First-principles data

When VCo (Pm-3m, No. 221) is calculated with PBEsol, the density of states N(E) averaged over approximately EF ± 0.2 eV is 1.071 states/eV per atom, the Fermi-surface average of vF is 2.621 10⁵ m/s, the spin polarisation of the electronic states near the Fermi level is 68.35 %, the maximum atom-resolved spin moment is 1.184 μB, the E_MAE (easy axis > 0) is 0.000 meV/atom and the Ku is 0.000 MJ/m³.
We ran r2SCAN on La3Rh2CdGa2 (Amm2, No. 38) (on the lattice of La3Rh2InGa2) and found that its density of states N(E) averaged over approximately EF ± 0.2 eV is 0.826 states/eV per atom.
When ordered Ga1.5Al0.5NAs (Pm, No. 6) is calculated with PBEsol, the density of states N(E) averaged over approximately EF ± 0.2 eV is 0.052 states/eV per atom.
When YTeSe2O (P4/nmm) (on the lattice of LaTeSe2O) is calculated with SCAN, the density of states N(E) averaged over approximately EF ± 0.2 eV is 0.152 states/eV per atom.